Hf9PdZn3Pb (space group Amm2)
functional: r2SCAN+rVV10
mass density: 12.46 g cm⁻³
formation energy with respect to competing phases: 31 meV per atom
cohesive energy per atom: 5.45 eV per atom
DOS(EF): 0.63 per eV per atom

KBa3SrSiS4 (space group I-4)
functional: r2SCAN
mass density: 3.50 g cm⁻³
cohesive energy per atom: 4.42 eV per atom

Eu2BiO (space group I4/mcm)
functional: r2SCAN+rVV10
mass density: 8.40 g cm⁻³
formation energy with respect to competing phases: 5 meV per atom
cohesive energy per atom: 4.63 eV per atom
DOS(EF): 0.55 per eV per atom

YThSi2 (space group Pmma)
functional: r2SCAN
mass density: 6.74 g cm⁻³
formation energy with respect to competing phases: 37 meV per atom
cohesive energy per atom: 5.62 eV per atom
DOS(EF): 0.53 per eV per atom